First-principles data

r²SCAN+rVV10 run on α-cristobalite SiO2(101) with 4.9 single silanols per nm², etch step (*O)2SnF2 + H2O(g) → (*O)SnF2(OH) + *OH (H2O breaking the Sn-O back bond; once the site has reacted with 1 HF; Sn in place of the reacting Si atom; the site also has a dative bond to *OH), 1.63 nm² cell finished: highest occupied level of the slab (before the step, relative to vacuum) = -8.36 eV, lowest unoccupied level of the slab (before the step, relative to vacuum) = -3.53 eV, change in the cell's outward dipole (with the products adsorbed, from the surface before the step) = 0.26 e Å